Calculated properties

When HfY2GeO7 (space group Cm) is calculated with PBEsol, the formation energy per atom is -3.15 eV/atom. When YGa5N6 (yttrium gallium nitride) (space group C2/m) is calculated with rev-vdW-DF2 (remark: doubtful: it includes the strain energy of another functional's geometry), the formation energy per atom is -0.41 eV/atom. When HgMnF4 (mercury manganese fluoride) (space group P-43m) is calculated with PBEsol, the formation energy per atom is -1.63 eV/atom. We ran SevenNet-0 (machine-learned potential) on TiSiO4 (space group C2) and found that its formation energy per atom is -2.96 eV/atom.